DFT results

1. Ti$_4$C$_3$Sb (P6$_3$/mmc), $\mathrm{N_{C}}$ (site 2 of 2), 5.56% N-doped: PBEsol density of states within about 0.4 eV of the Fermi level 0.429 states/eV per atom
2. Y$_2$SiS (I4$_1$/amd): N12-SX density of states within about 0.4 eV of the Fermi level 0.161 states/eV per atom
3. PtNi$_7$Ge$_8$ (Cm), $\mathrm{Ag_{Ni}}$ (site 4 of 5), 1-in-14 replacement: optB88-vdW density of states within about 0.4 eV of the Fermi level 0.345 states/eV per atom
4. Ti$_4$C$_3$S (P6$_3$/mmc): PBEsol density of states within about 0.4 eV of the Fermi level 0.266 states/eV per atom, shear modulus (Hill average) 168.2 GPa, Young's modulus (Hill average) 403.8 GPa, elastic constant C11 435.0 GPa, elastic constant C12 102.1 GPa, elastic constant C13 132.7 GPa
5. Ca2RhIn3 (R-3m): TASK density of states within about 0.4 eV of the Fermi level 0.439 states/eV per atom
6. HfTa$_2$WSi$_2$ (Fmm2), $\mathrm{Hf_{W}}^{0}$, cell size N$_{atoms}$ = 36: r²SCAN+SOC density of states within about 0.4 eV of the Fermi level 0.513 states/eV per atom
7. Co$_3$Ni$_8$ (C2/m): HSEsol density of states within about 0.4 eV of the Fermi level 0.368 states/eV per atom, spin polarisation near the Fermi level -45.40 %, largest spin moment on one atom 2.139 μB
8. Mg2Y (I41/amd), Lu substituting for Y, 1 in 8: vdW-DF2 density of states within about 0.4 eV of the Fermi level 0.979 states/eV per atom